Simulation summary

[BEEF-vdW (VASP)] oxygen on Pt(111), after 100 L of O2 at 300 K: E_ads of the last O atoms = -0.95 eV, mean Ead of atomic oxygen = -0.95 eV